LC-ωPBE-D3(BJ)/SMD//B3LYP-D4 predicts that Si-Si bond cleavage in SiH2(OH)-Si(OH)3 (a cluster model of silicon) by OH⁻ in aqueous solution (3 additional explicit water molecules, 1 M etchant, associative mechanism) (remark: this method missed its lab check) has a Gibbs free energy change from the separated reactants to the product complex at 25 °C of -128.7 kJ mol⁻¹.
LC-ωPBE-D3(BJ)/SMD//B3LYP-D4 predicts that Si-N bond breaking by H2O (H3PO4-assisted, aqueous, Si3N4 cluster model Si(NH2)3-NHSi(OH)3) (3 additional explicit water molecules, 1 M etchant, associative mechanism) (remark: this method missed its lab check) has a Gibbs free energy change from the separated reactants to the product complex at 25 °C of -110.3 kJ mol⁻¹.
PBE0-D3(BJ)/SMD//B3LYP-D4 gives Si-Si bond cleavage in Si(SiH3)2(OH)-SiH3 (a cluster model of silicon) by OH⁻ in aqueous solution (3 additional explicit water molecules, 1 M etchant, associative mechanism) (remark: this method missed its lab check) a Gibbs free energy change from the separated reactants to the product complex at 25 °C of -73.5 kJ mol⁻¹.
ωB97M-V/C-PCM//B3LYP-D4 gives the OH⁻-induced splitting of the Si–N bond of the water-solvated silicon nitride cluster Si(OH)3-NHSi(OH)3 (3 additional explicit water molecules, 1 M etchant, associative mechanism) (remark: this method missed its lab check) a Gibbs free energy change from the separated reactants to the product complex at 25 °C of -68.7 kJ mol⁻¹.